Simulation summary

DFT (r2SCAN) run on Cu2CdSi0.5Ge0.5S4 (space group Pmn21), statistically disordered mixed crystal finished: mean nearest neighbour distances (Si–S) = 2.15 Å, mean nearest neighbour distances (Ge–S) = 2.24 Å
r²SCAN+U run on Zn0.75Fe0.25Ta2O6 (space group P42/mnm), statistically disordered mixed crystal finished: mean nearest neighbour distances (Fe–O) = 2.14 Å, mean nearest neighbour distances (Zn–O) = 2.11 Å
DFT (r2SCAN) run on Cu2Cd0.917Mg0.083SiSe4 (space group Pmn21), statistically disordered mixed crystal finished: mean nearest neighbour distances (Cd–Se) = 2.67 Å, mean nearest neighbour distances (Mg–Se) = 2.60 Å
DFT (r2SCAN) run on Ca0.75Y0.25Mo6S8 (space group R-3), random alloy finished: mean nearest neighbour distances (Ca–S) = 3.01 Å, mean nearest neighbour distances (Y–S) = 2.95 Å
r²SCAN+U run on Fe0.5Ga1.5O3 (space group R-3c), random alloy finished: mean nearest neighbour distances (Fe–O) = 2.03 Å, mean nearest neighbour distances (Ga–O) = 2.00 Å
r²SCAN+rVV10 run on MoSTe (space group P63/mmc), statistically disordered mixed crystal finished: mean nearest neighbour distances (Mo–S) = 2.41 Å, mean nearest neighbour distances (Mo–Te) = 2.71 Å
DFT (r2SCAN) run on Si0.633Tc0.367C (space group F-43m), random alloy finished: mean nearest neighbour distances (Si–C) = 1.89 Å, mean nearest neighbour distances (Tc–C) = 2.04 Å
DFT (r2SCAN) run on Cu2Zn0.5Mn0.5SiSe4 (space group Pmn21), random alloy finished: mean nearest neighbour distances (Zn–Se) = 2.48 Å, mean nearest neighbour distances (Mn–Se) = 2.54 Å
r²SCAN+rVV10 run on Mg0.756Pb0.244Se (space group Fm-3m), statistically disordered mixed crystal finished: mean nearest neighbour distances (Pb–Se) = 2.98 Å, mean nearest neighbour distances (Mg–Se) = 2.78 Å
r²SCAN+rVV10 run on Pb0.756Cd0.244S (space group Fm-3m), random alloy finished: mean nearest neighbour distances (Pb–S) = 2.96 Å, mean nearest neighbour distances (Cd–S) = 2.79 Å
DFT (r2SCAN) run on V1.5Nb0.5B3 (space group Cmcm), random alloy finished: mean nearest neighbour distances (V–B) = 2.31 Å, mean nearest neighbour distances (Nb–B) = 2.36 Å
DFT (r2SCAN) run on Ag0.25Ru0.75 (space group P63/mmc), statistically disordered mixed crystal finished: mean nearest neighbour distances (Ru–Ru) = 2.70 Å, mean nearest neighbour distances (Ru–Ag) = 2.78 Å, mean nearest neighbour distances (Ag–Ag) = 2.73 Å
r²SCAN+U run on ZnCrFeO4 (space group Fd-3m), statistically disordered mixed crystal finished: mean nearest neighbour distances (Cr–O) = 2.00 Å, mean nearest neighbour distances (Fe–O) = 2.03 Å
DFT (r2SCAN) run on Hf0.75Ti0.25CuSn (space group P63mc), statistically disordered mixed crystal finished: mean nearest neighbour distances (Hf–Sn) = 3.02 Å
DFT (r2SCAN) run on Ru0.267Ga0.733P (space group F-43m), statistically disordered mixed crystal finished: mean nearest neighbour distances (Ga–P) = 2.36 Å, mean nearest neighbour distances (Ru–P) = 2.26 Å
r²SCAN+rVV10 run on AlAs0.364Sb0.636 (space group F-43m), statistically disordered mixed crystal finished: mean nearest neighbour distances (Al–Sb) = 2.65 Å, mean nearest neighbour distances (Al–As) = 2.49 Å
r²SCAN+rVV10 run on La0.5Pb0.5S (space group Fm-3m), statistically disordered mixed crystal finished: mean nearest neighbour distances (Pb–S) = 3.08 Å, mean nearest neighbour distances (La–S) = 2.96 Å
r²SCAN+rVV10 run on In0.25Ga0.75Se (space group P-6m2), random alloy finished: mean nearest neighbour distances (In–In) = 2.74 Å, mean nearest neighbour distances (In–Ga) = 2.59 Å, mean nearest neighbour distances (In–Se) = 2.63 Å, mean nearest neighbour distances (Ga–Ga) = 2.45 Å, mean nearest neighbour distances (Ga–Se) = 2.46 Å
DFT (r2SCAN) run on Y0.25La0.75B4 (space group P4/mbm), random alloy finished: mean nearest neighbour distances (Y–B) = 2.88 Å, mean nearest neighbour distances (La–B) = 2.90 Å
r²SCAN+rVV10 run on Pt0.25Pd0.75Te2 (space group P-3m1), random alloy finished: mean nearest neighbour distances (Pt–Te) = 2.70 Å, mean nearest neighbour distances (Pd–Te) = 2.71 Å
DFT (r2SCAN) run on Cu2ZnSi0.375Sn0.625S4 (space group Pmn21), statistically disordered mixed crystal finished: mean nearest neighbour distances (Si–S) = 2.17 Å, mean nearest neighbour distances (Sn–S) = 2.42 Å
DFT (r2SCAN) run on Co0.25Ni0.75Si (space group P213), random alloy finished: mean nearest neighbour distances (Co–Co) = 2.77 Å, mean nearest neighbour distances (Co–Ni) = 2.74 Å, mean nearest neighbour distances (Co–Si) = 2.35 Å, mean nearest neighbour distances (Ni–Ni) = 2.72 Å, mean nearest neighbour distances (Ni–Si) = 2.38 Å
DFT (r2SCAN) run on Nb0.75Ta0.25ON (space group P21/c), statistically disordered mixed crystal finished: mean nearest neighbour distances (Ta–O) = 2.07 Å, mean nearest neighbour distances (Ta–N) = 2.11 Å, mean nearest neighbour distances (Nb–O) = 2.08 Å, mean nearest neighbour distances (Nb–N) = 2.11 Å
DFT (r2SCAN) run on Cu2Cd0.125Zn0.875GeS4 (space group Pmn21), statistically disordered mixed crystal finished: mean nearest neighbour distances (Cd–S) = 2.52 Å, mean nearest neighbour distances (Zn–S) = 2.35 Å
r²SCAN+rVV10 run on Ge0.068Cd0.932Se (space group P63mc), statistically disordered mixed crystal finished: mean nearest neighbour distances (Cd–Se) = 2.64 Å, mean nearest neighbour distances (Ge–Se) = 2.70 Å
DFT (r2SCAN) run on Ho0.754Y0.246N (space group Fm-3m), statistically disordered mixed crystal finished: mean nearest neighbour distances (Y–N) = 2.44 Å, mean nearest neighbour distances (Ho–N) = 2.43 Å
DFT (r2SCAN) run on V0.75Ti0.25N (space group Fm-3m), random alloy finished: mean nearest neighbour distances (V–N) = 2.09 Å, mean nearest neighbour distances (Ti–N) = 2.08 Å
r²SCAN+U run on GdTi0.375Al0.625O3 (space group Pnma), random alloy finished: mean nearest neighbour distances (Ti–O) = 2.03 Å, mean nearest neighbour distances (Al–O) = 1.93 Å
DFT (r2SCAN) run on CaPt0.5Ir0.5O3 (space group Cmcm), statistically disordered mixed crystal finished: mean nearest neighbour distances (Ir–O) = 2.02 Å, mean nearest neighbour distances (Pt–O) = 2.04 Å
r²SCAN+rVV10 run on Cr0.125Mo0.875Te2 (space group P63/mmc), statistically disordered mixed crystal finished: mean nearest neighbour distances (Mo–Te) = 2.72 Å, mean nearest neighbour distances (Cr–Te) = 2.68 Å
r²SCAN+rVV10 run on Mg0.114Cd0.886Te (space group F-43m), statistically disordered mixed crystal finished: mean nearest neighbour distances (Cd–Te) = 2.82 Å, mean nearest neighbour distances (Mg–Te) = 2.79 Å
DFT (r2SCAN) run on CaFe2Cu2Al8 (space group I4/mmm), statistically disordered mixed crystal finished: mean nearest neighbour distances (Fe–Fe) = 2.48 Å, mean nearest neighbour distances (Fe–Cu) = 2.57 Å, mean nearest neighbour distances (Fe–Al) = 2.58 Å, mean nearest neighbour distances (Cu–Cu) = 2.54 Å, mean nearest neighbour distances (Cu–Al) = 2.62 Å